Q: What does DFT-r2SCAN give for Li₂S₄SnSr (space group I4̄2m, tetragonal) (T = 300 K)?
A: The phononic part of the thermal conductivity for heat flow along the crystallographic a axis is 2.7 W/(m·K), the phonon thermal conductivity along b is 2.7 W/(m·K) and the lattice thermal conductivity along the c axis is 2.0 W/(m·K).